{"compound": "amorphous In-Ga-O with In:Ga = 1:1", "system": "O atom (neighbours Ga at 1.94 Å (which has 4 O), Ga at 1.95 Å (4 O), Ga at 2.17 Å (5 O), In at 2.25 Å (5 O)), pristine structure from quench run 8", "method": "r2SCAN ΔSCF", "remark": "not checked against measurements; a learned potential made the glass", "oxygen 1s core-level binding energy minus its mean value in the film without defects [eV]": 0.81}
{"compound": "chlorinated alpha-Al2O3 (0001) with 5.1 terminal Cl per nm² plus 5.1 bridging OH per nm²", "system": "Si atom (in C4H12NSi; bonded to 2 H and N, and to 3 O of the surface) of the adsorbed product of the step O-H* + SiH2(NEt2)2 → O-SiH2(NEt2)* + HNEt2, 0.73 nm⁻² coverage", "method": "r2SCAN ΔSCF on r2SCAN+rVV10 geometries", "remark": "not checked against measurements; the product may have lower forms", "ΔBE Si 2p3/2 vs. isolated SiH2(NEt2)2 molecule (Si bonded to 2 H and 2 N) [eV]": 2.48, "initial-state part of the Si 2p3/2 shift (relative to Si bonded to 2 H and 2 N in gaseous SiH2(NEt2)2) [eV]": 3.69, "final-state (screening) part of the Si 2p3/2 shift (relative to Si bonded to 2 H and 2 N in gaseous SiH2(NEt2)2) [eV]": -1.21}
{"compound": "4H-SiC", "space_group": "P63mc", "system": "Sc on Si's site next to interstitial F, in its lowest form at each charge", "method": "r2SCAN meta-GGA", "remark": "not checked against measurements", "algebraically smallest eigenvalue of Pij, the elastic dipole tensor, in the -2 charge state with EF at the valence-band edge (positive if the crystal expands) [eV]": 21.4, "median eigenvalue of Pij for q = -2 and EF = Ev (positive = lattice expansion) [eV]": 25.4, "largest principal elastic dipole component, q = -2, Fermi level referenced to and set at the VBM (positive sign for lattice dilation) [eV]": 29.8}
{"compound": "ordered Hf0.5Zr0.5O2", "space_group": "Pc", "system": "W-for-Hf substitution paired with a Si-for-Hf substitution (W_Hf–Si_Hf), polar orthorhombic phase, Hf and Zr in alternate (001) planes, charge -1, spin 3/2, about C1 symmetry, nucleus: Hf with 7 O at 2.04 to 2.31 Å, 3.44 Å from the atom with the most spin", "method": "HSE06 hybrid DFT", "spin density integrated over the atom's Voronoi cell [electrons]": 0.007, "d contribution to the site's PAW-sphere spin magnetisation [electrons]": 0.005}
{"compound": "reaction Ir(EtCp)(cod)* → Ir(cod)* + (EtCp)* on Ir(211) precovered with 5.5 H per nm²", "system": "1.82 nm² cell, cod: 1,5-cyclooctadiene", "method": "harmonic transition-state theory on rev-vdW-DF2", "remark": "this method missed its lab check on clean surfaces' barriers; an adsorbate's ring lies on the surface, and has nearly left its metal; the barrier may be far too high, as the path may not begin at the reactant's lowest pose; DFT didn't follow the whole path; may be too fast, as any rise to the separated fragments isn't counted", "lg(k_fwd/s⁻¹) at 200 °C": -11.1, "lg(k_fwd/s⁻¹) at 300 °C": -6.4, "lg(k_fwd/s⁻¹) at 400 °C": -3.1}
{"compound": "indium gallium zinc oxide (InGaZnO4)", "space_group": "P2/m", "system": "Mg-for-Zn substitution paired with a Li-for-Zn substitution (Mg_Zn–Li_Zn), Ga and Zn ordered in rows, charge 0, spin 1/2, about C1 symmetry, nucleus: Ga with 4 O at 1.84 to 1.88 Å, 2.65 Å from the atom with the most spin", "method": "DD-PBE0 on HSE06 geometries", "⁶⁹Ga quadrupole coupling constant [MHz]": 11.4, "spin density integrated over the atom's Voronoi cell [electrons]": -0.004}
{"compound": "Ge", "system": "Nb on a lattice site (Nb_Ge), at the measured lattice, charge -1, spin 1, about Td symmetry, nucleus: Nb with 4 Ge at 2.53 Å, part of the defect and with the most spin", "method": "DD-PBE0 on HSE06 geometries", "remark": "not checked against measurements", "⁹³Nb quadrupole coupling constant e²Qq/h [MHz]": 0.00}
{"compound": "an O vacancy holding one H in amorphous In-Sn oxide (In:Sn = 9:1)", "system": "mean over sites", "method": "DD-PBE0", "remark": "a learned potential made the glass; not checked against measurements; in r2SCAN it would probably ionise first at most sites", "lowest single-hop barrier from metal-bound H to hydroxyl, charge state +1 [eV]": 1.35, "lowest saddle-point energy relative to the initial site for one H hop between metals, q = +1 [eV]": 1.41}